DFT (PBEsol) predicts that CuWMoAl in F-43m (remark: without LO-TO splitting) has a highest optical phonon frequency at Γ of 297 cm^-1.

AM05 gives SrCaPd$_4$P$_4$ in Cmmm, #65 a cell volume per atom of 17 Å3/atom.